Calculated properties

AlCoCu [P3m1, no. 156] by DFT (PBE) → volume per atom 12 Å3/atom